First-principles data

RuTl<sub>2</sub>Br<sub>2</sub>Cl<sub>4</sub> [C2/m] was studied in HSE06, where its calculated least direct gap equals 1.54 eV. Within r2SCAN+rVV10, C<sub>15</sub>H<sub>17</sub>NO<sub>5</sub>S<sub>2</sub> [P2<sub>1</sub>] is found to have a calculated least direct gap of 2.35 eV. Within HSE06, NiSr<sub>3</sub>TlO<sub>6</sub> [C2/c] is found to have a calculated least direct gap of 2.53 eV and a calculated band gap with spin-orbit coupling of 2.36 eV. C<sub>8</sub>H<sub>8</sub>CaO<sub>8</sub> [P-1] was studied in HSE06, where its calculated least direct gap equals 3.17 eV and its calculated band gap with spin-orbit coupling equals 3.17 eV. Within HSE06, C<sub>12</sub>H<sub>14</sub>MgN<sub>4</sub>O<sub>10</sub> [P-1] is found to have a calculated least direct gap of 4.85 eV and a calculated band gap with spin-orbit coupling of 4.69 eV. lanthanum orthoantimonate (LaSbO<sub>4</sub>) [C2/c] was studied in HSE06, where its calculated least direct gap equals 4.16 eV, its calculated band gap with spin-orbit coupling equals 4.16 eV and its calculated least direct gap with spin-orbit coupling equals 4.16 eV. Within HSE06, C<sub>26</sub>H<sub>10</sub>F<sub>8</sub> [P-1] is found to have a calculated least direct gap of 3.19 eV and a calculated band gap with spin-orbit coupling of 3.17 eV. Within HSE06, ZrB<sub>4</sub>H<sub>16</sub> [P-43m] is found to have a calculated least direct gap of 6.29 eV and a calculated band gap with spin-orbit coupling of 6.25 eV. Within r2SCAN+U, PuFeCaO<sub>6</sub> [P-31c] is found to have a calculated least direct gap of 1.75 eV and a calculated band gap with spin-orbit coupling of 1.49 eV. Within HSE06, UAuRbSeS<sub>2</sub> [Cmcm] is found to have a calculated least direct gap of 2.35 eV. Within HSE06, DyGdBr<sub>6</sub> [C2] (remark: 4f levels left out) is found to have a calculated least direct gap of 4.73 eV. Within HSE06, Co<sub>3</sub>NbP<sub>4</sub>O<sub>16</sub> [Pm] is found to have a calculated least direct gap of 1.82 eV. Within r2SCAN, Pb<sub>2</sub>NaIO<sub>6</sub> [P2<sub>1</sub>/c] is found to have a calculated least direct gap of 3.53 eV and a calculated band gap with spin-orbit coupling of 3.26 eV. OsAlSr<sub>2</sub>O<sub>6</sub> [Fm-3m] was studied in HSE06, where its calculated least direct gap equals 2.16 eV. C3H10N2O3 [P21/c] was studied in r2SCAN+rVV10, where its calculated least direct gap equals 5.73 eV. TcCu<sub>2</sub>Cl<sub>6</sub> [R-3] was studied in HSE06, where its calculated least direct gap equals 1.93 eV. TaInZn<sub>2</sub>N<sub>4</sub> [Pmn2<sub>1</sub>] was studied in HSE06, where its calculated least direct gap equals 3.16 eV, its calculated band gap with spin-orbit coupling equals 2.95 eV and its calculated least direct gap with spin-orbit coupling equals 3.16 eV. Na5SiAs3 [P21/c] was studied in r2SCAN, where its calculated least direct gap equals 1.46 eV. Within HSE06, ScRa<sub>2</sub>O<sub>3</sub>F [I4mm] is found to have a calculated least direct gap of 5.12 eV, a calculated band gap with spin-orbit coupling of 4.87 eV and a calculated least direct gap with spin-orbit coupling of 5.04 eV. Within r2SCAN, cadmium pyroniobate (Cd<sub>2</sub>Nb<sub>2</sub>O<sub>7</sub>) [Ima2] is found to have a calculated least direct gap of 3.00 eV. Within HSE06, C<sub>5</sub>H<sub>5</sub>Br<sub>3</sub>GaN [P2<sub>1</sub>/c] is found to have a calculated least direct gap of 4.83 eV and a calculated band gap with spin-orbit coupling of 4.76 eV. CeLiKBr<sub>5</sub> [C2/c] was studied in r2SCAN+U, where its calculated least direct gap equals 2.13 eV. NaLiFePO<sub>4</sub>F [Pnma] was studied in HSE06, where its calculated least direct gap equals 3.77 eV. Within HSE06, TlHg2UBr6 [Fm-3m] is found to have a calculated least direct gap of 1.64 eV.